DFT-r2SCAN run on beta-Si3N4 [P63/m], interstitial Li, charge +1 (remark: rough, as an atom is too loosely held to be harmonic) finished: spring constant along the Li–N axis for each of the 6 nearest N atoms = -0.8 eV/Å²